Compound & Space group & Case & Functional & Remark & Result \\
\hline
MoAs2 & P-6m2 & on the lattice of CrAs2 & SCAN & - & density of states within about 0.2 eV of the Fermi level 0.077 states/eV per atom \\
monoclinic PbCl₄ (lead chloride) & C2/c & at a pressure of 3 GPa & r²SCAN+D3(BJ) & without LO-TO splitting & highest zone-center phonon 349 cm⁻¹ \\